According to r²SCAN, Mo6NdSb2Te6 (R-3, no. 148) (remark: 4f levels left out) has a calculated band gap Eg of 0.0 eV.